Simulation summary

Formula, Space group, Case, Functional, Remark, Result
zinc blende GeSi, "F-43m, cubic", "vanadium substituting for Ge, ordered model, q = -1, spin moment 2 μ_B, without phonon-carrier scattering, n_def = 1×10²⁰ cm⁻³", PBEsol (partly with r²SCAN force constants) + T-matrix and Boltzmann transport, "the same calculation in r2SCAN missed its lab check on dopants that give free carriers; leaves out scattering by the defect's spin or reorientation; from a small supercell, whose images affect the defect strongly; the real, disordered material conducts heat much less well", LTC at 300 K with a 20 nm boundary MFP 7.10 W/(m K); LTC at 300 K with a 100 nm boundary MFP 14.2 W/(m K); LTC at 300 K with a 1000 nm boundary MFP 25.4 W/(m K)
ZB indium phosphide, -, "Ge(In), q = +1, n_def = 1 × 10²⁰ cm⁻³, no scattering by free carriers", r²SCAN + T-matrix and Boltzmann transport, this method missed its lab check on dopants that give free carriers; the defect's scattering is probably a little low, lattice thermal conductivity at 300 K with defect scattering from force-constant changes only 42.5 W/(m K)
wurtzite InN, P63mc, "P on N's site, neutral, averaged over directions", HSE06 (partly with r²SCAN force constants) + T-matrix and Boltzmann transport, the same calculation in r2SCAN missed its lab check, "300 K lattice thermal conductivity at a defect density of 1E17 cm-3 132 W/(m K); κ_lat(300 K) at a defect concentration of 1×10¹⁸ cm⁻³ 131 W/(m K); lattice thermal conductivity at 300 K for a defect concentration of 1 × 10¹⁹ cm⁻³ 119 W/(m K); k_ph (300 K, defect conc. 1e20 cm⁻³) 77.1 W/(m K); 300 K lattice thermal conductivity at a defect density of 1E21 cm-3 33.0 W/(m K)"
4H-silicon carbide, -, "C vacancy, 4H phase, defect on the C h site, charge state +2, without free-carrier scattering, orientationally averaged", r²SCAN + T-matrix and Boltzmann transport, "this method missed its lab check on dopants that give free carriers; the defect's scattering is probably a little low; rough, as it's largely extrapolated to long waves; a lower structure may have been missed; this charge state may not be the stable one", 300 K lattice thermal conductivity at a defect density of 1E21 cm-3 75.1 W/(m K)
zinc blende aluminum antimonide, -, "Be(Al), q = -1, n_def = 1 × 10²⁰ cm⁻³, no scattering by free carriers", r²SCAN + T-matrix and Boltzmann transport, this method missed its lab check on dopants that give free carriers; the defect's scattering is probably a little low, LTC at 300 K with a 20 nm boundary MFP 5.52 W/(m K); LTC at 300 K with a 100 nm boundary MFP 14.3 W/(m K); LTC at 300 K with a 1000 nm boundary MFP 31.1 W/(m K)
diamond (carbon), -, "K(C), defect conc. 1E20/cm3, q = +1, 2 unpaired e⁻, excl. free-carrier scattering", HSE06 (partly with r²SCAN force constants) + T-matrix and Boltzmann transport, "the same calculation in r2SCAN missed its lab check on dopants that give free carriers; leaves out scattering by the defect's spin or reorientation; from a small supercell, whose images affect the defect strongly; rough, as it relaxed to another structure than r2SCAN's; that move may be an artifact of one k-point", "κ_L (300 K, defect mass perturbation only) 925 W/(m K); lattice thermal conductivity at 300 K with defect scattering from force-constant changes only 644 W/(m K)"
hexagonal gallium nitride, -, "Ru(Ga), q = +1, n_def = 1 × 10²⁰ cm⁻³, no scattering by free carriers", r²SCAN + T-matrix and Boltzmann transport, this method missed its lab check on dopants that give free carriers; the defect's scattering is probably a little low, in-plane (⊥ c) lattice thermal conductivity at 300 K 145 W/(m K); κ_ph(300 K) along c 135 W/(m K)
β-silicon nitride, "P63/m, hexagonal", "Se(N), N position 2c on the triad axis, defect charge +1, n_defect = 1 × 10²⁰ cm⁻³, carrier–phonon scattering omitted, orientation-averaged", r²SCAN + T-matrix and Boltzmann transport, this method missed its lab check on dopants that give free carriers; this method makes the pure crystal's conductivity far too high, "κ_L (300 K, defect mass perturbation only) 110 W/(m K)"